First-principles data

Formula  Symmetry  Case  Theory  Result
indium gallium telluride (In₂Ga₇Te₉)  C2/m  Cd replacing In  r2SCAN+rVV10, against HSE06's band edges  acceptor charge transition level referenced to the VBM 0.37 eV; energy separation between the deepest defect level and the nearest band edge 0.37 eV; acceptor-related photoluminescence band maximum ħω_max 1.31 eV; classical energy barrier to non-radiative capture at the defect 2.98 eV
Al₄SiCN₄  R3m  Be replacing Al  r2SCAN, against HSE06's band edges  acceptor charge transition level referenced to the VBM 1.26 eV; energy separation between the deepest defect level and the nearest band edge 1.26 eV
2H-SiC  P6₃mc  B replacing C  r2SCAN+rVV10, against HSE06's band edges  acceptor charge transition level referenced to the VBM 0.82 eV; energy separation between the deepest defect level and the nearest band edge 0.82 eV; acceptor-related photoluminescence band maximum ħω_max 2.10 eV; classical energy barrier to non-radiative capture at the defect 4.68 eV
zinc beryllium sulfide (ZnBeS₂)  Pna2₁  P replacing S  r2SCAN, against HSE06's band edges  acceptor charge transition level referenced to the VBM 1.22 eV; energy separation between the deepest defect level and the nearest band edge 1.22 eV; acceptor-related photoluminescence band maximum ħω_max 2.98 eV; classical energy barrier to non-radiative capture at the defect 4.78 eV